Calculated properties

| formula | space group | case | theory | result |
|---|---|---|---|---|
| Ca4NiAu | Pmc21, #26 | - | DFT-r2SCAN | smallest principal plasma frequency ħω_p 2.91 eV; solar-weighted absorptance of a planar surface 34 %; quasi-static Q_LSPR (−ε1/ε2) at 633 nm 0.91; spectral reflectance at 633 nm 64 %; daylight transmittance at a film thickness of 10 nm 48 %; reflectivity difference ΔR between polarisations at λ = 633 nm 8 points |
| Sr2Mg3Ag | R-3m, #166 | wavelength: 300, thickness: 10 | DFT-PBE | smallest principal plasma frequency ħω_p 4.03 eV; spectral reflectance at 300 nm 43 %; quasi-static Q_LSPR (−ε1/ε2) at 300 nm 0.63; L* 91; a* value -3; colour coordinate b* 16 |
| CaSn2Bi | P4/mmm, #123 | wavelength: 633, thickness: 10 | DFT-PBE | smallest principal plasma frequency ħω_p 6.31 eV; spectral reflectance at 633 nm 80 %; quasi-static Q_LSPR (−ε1/ε2) at 633 nm 1.42; L* 91; a* value -1; colour coordinate b* 7 |
| SrPb2AuO6 | Cmmm, #65 | - | DFT-r2SCAN | smallest principal plasma frequency ħω_p 1.12 eV; solar-weighted absorptance of a planar surface 74 %; daylight transmittance at a film thickness of 200 nm 8 % |
| Ba3PdGa5 | P-62m, #189 | wavelength: 633, thickness: 10 | DFT-PBEsol | smallest principal plasma frequency ħω_p 1.69 eV; spectral reflectance at 633 nm 58 %; quasi-static Q_LSPR (−ε1/ε2) at 633 nm 0.67; L* 73; a* value 10; colour coordinate b* 8 |
| YbRu2As2 | I4/mmm, #139 | wavelength: 633, thickness: 10 | DFT-r2SCAN | smallest principal plasma frequency ħω_p 3.11 eV; intermediate-to-maximum principal plasma frequency ratio 0.78; spectral reflectance at 633 nm 49 %; quasi-static Q_LSPR (−ε1/ε2) at 633 nm 0.00; L* 73; a* value 3 |
| K3Cu4S4 | P2/m | - | r2SCAN+rVV10 | smallest principal plasma frequency ħω_p 0.09 eV; solar-weighted absorptance of a planar surface 76 %; quasi-static Q_LSPR (−ε1/ε2) at 633 nm 0.00; spectral reflectance at 633 nm 14 % |
| KCu2S2 | Pnma, #62 | - | r2SCAN+rVV10 | smallest principal plasma frequency ħω_p 1.45 eV; solar-weighted absorptance of a planar surface 64 %; quasi-static Q_LSPR (−ε1/ε2) at 1064 nm 1.78; spectral reflectance at 1064 nm 75 %; daylight transmittance at a film thickness of 10 nm 87 %; reflectivity difference ΔR between polarisations at λ = 1064 nm 13 points |